## Rb₃SbAs₆ (R3)
r2SCAN meta-GGA results
heat of formation: -0.41 eV atom⁻¹

## BaMnCl₄ (Cmc2₁)
r2SCAN+U+rVV10 results
heat of formation: -2.27 eV atom⁻¹

## CeTa₄B₅ (Cmcm)
DFT (PBE) results
crystal density: 11.83 g/cm^3
signed distance to the hull of all other phases (positive above): 16 meV per atom
cohesive energy per atom: 7.54 eV atom⁻¹
density of states at the Fermi level: 0.47 per eV per atom

## Mg2Mn3Ni8Sn3 (Pm-3m)
r2SCAN meta-GGA results
E_AFM − EFM at the same geometry: 36.1 meV per magnetic atom
change in ferromagnetic stabilization energy per 1% increase in volume: -0.50 meV per magnetic atom
relative volume difference between parallel and antiparallel spin alignments (parallel minus antiparallel): -0.08 %
ratio of local moment magnitudes in the ferromagnetic state to those in the antiferromagnetic state: 1.03

## Hg₃Al₂Cl₈ (P1̄)
r2SCAN+D4 results
crystal density: 4.07 g/cm^3
signed distance to the hull of all other phases (positive above): 16 meV per atom

## Ba₂ZrTiO₆ (Fm3̄m)
r2SCAN+U results
heat of formation: -3.55 eV atom⁻¹

## MnFeTi₂O₆ (P1)
r2SCAN+U results
heat of formation: -2.72 eV atom⁻¹

## TiVC₂ (I4₁/amd), compare: mixture
RPBE results
V0 (RPBE): 9.70 Å^3/atom
RPBE formation energy: -0.583 eV atom⁻¹

## UB (R-3m)
r2SCAN meta-GGA results
elastic shear modulus: 51.5 GPa
modulus of elasticity in tension: 129 GPa

## Ba₂SnAs₂S₆ (P3̄)
HSE06 hybrid DFT results
calculated Eg: 2.23 eV

## Ti2SiO5 (I41/amd)
r2SCAN meta-GGA results
calculated lowest direct bandgap: 0.35 eV

## Mo₂H (P3̄m1)
r2SCAN meta-GGA results
net spin moment: 0.00 μB/atom

## Rb₃Co₂O₅ (C2/m)
r2SCAN+U results
net spin moment: 0.00 μB/atom

## Co2Mn3F10 (C2/m)
r2SCAN+U results
volume: 12.3 Å^3/atom

## C15 CeOs₂
r2SCAN meta-GGA results
net spin moment: 0.00 μB/atom

## Se₄S₅ (C2)
r2SCAN+rVV10 results
remark: the crystal is unstable
energy released on O₂ uptake: 3.27 eV per molecule